Calculated properties

Calculations on the reaction SiH2SiH2* → 2 SiH2* on Ni-terminated δ-Ni2Si(100) (axes b < a < c) with rev-vdW-DF2 yield a Si-Si distance in the transition state (breaking bond) of 2.90 Å, a magnitude of the transition state's imaginary frequency (rigid slab) of 70 cm-1, a net Bader charge on the adsorbate in the transition state of 0.52 e and a zero-point correction to the forward barrier of -0.03 eV.
With rev-vdW-DF2, we obtain for the dissociation of adsorbed SiH<sub>3</sub>SiH<sub>2</sub>SiH<sub>2</sub> into adsorbed SiH<sub>2</sub>SiH<sub>2</sub> and SiH<sub>3</sub> on the Si-terminated C54 TiSi<sub>2</sub>(111) surface a Si-Si distance in the transition state (breaking bond) of 2.59 Å, a magnitude of the transition state's imaginary frequency (rigid slab) of 95 cm-1, a net Bader charge on the adsorbate in the transition state of -0.71 e and a zero-point correction to the forward barrier of 0.00 eV.